At the HSE06 on r²SCAN geometries level, a Zn atom (bonded to 4 O at 1.93 to 2.31 Å) in amorphous Ga-Zn oxide (Ga:Zn = 2:1) (defect-free, quenched sample 3) (remark: such values missed their lab check; a learned potential made the glass) shows a C_Q (e²qQ/h) of ⁶⁷Zn of 34.4 MHz. At the r2SCAN level, a Zn atom (bonded to 5 O at 1.98 to 2.18 Å) in amorphous Ga-Zn oxide (Ga:Zn = 1:1) (defect-free, quenched sample 6) (remark: such values missed their lab check; a learned potential made the glass; the sign means little, as η is near 1) shows a C_Q (e²qQ/h) of ⁶⁷Zn of -19.8 MHz and an electric-field-gradient (EFG) asymmetry η of 0.90.